Calculated properties

- bare TiSi2 (001) substrate (C54 phase), surface Ti atom (bonded to 7 Si, and to Cl of the adsorbate; level with the adsorbate-free surface's top heavy atom) beside adsorbed atomic Cl, at a coverage of 0.64/nm²: r2SCAN on r2SCAN+rVV10 geometries (remark: the thin slab distorts; the surface is metastable, as it has a lower form; includes a rearrangement of the slab; a bond of the surface opens) Bader charge of Ti (ground state) 1.26 e, Bader charge of Ti (with the core hole, counting its charge) 0.87 e
- clean (100)-oriented TiN surface, surface Ti atom (bonded to 5 N, and to S of the adsorbate; 0.1 Å below the adsorbate-free surface's top heavy atom) beside intact adsorbed HexSH, at a coverage of 0.86/nm²: r2SCAN on r2SCAN+rVV10 geometries Bader charge of Ti (ground state) 1.82 e, Bader charge of Ti (with the core hole, counting its charge) 1.44 e